## rhombohedral Y$_2$Al$_3$N$_5$ (R$\bar{3}$m)
PBEsol results
density: 5.103 g/cc
⟨d$_{NN}$⟩: 2.165 Å
lattice parameter a: 3.130 Å
lattice constant c: 37.84 Å
average distance from the Al site to its 6 nearest neighbors: 2.130 Å